Simulation summary

GGA-PBEsol predicts that zinc-blende Sn0.5Ge0.5 (pressure: 2 GPa) has a density of states within about 0.2 eV of the Fermi energy of 0.031 states/eV per atom.
r²SCAN+rVV10 predicts that CeHf3Si4 [Pm] (uniaxial strain ε = +1% along [100]) (remark: doubtful) has a density of states within about 0.2 eV of the Fermi energy of 0.600 states/eV per atom.